Computed values

optB88-vdW run on B2NP [P3m1], (11-20) surface, 7.2 Å film finished: CBM depth below vacuum = 4.0 eV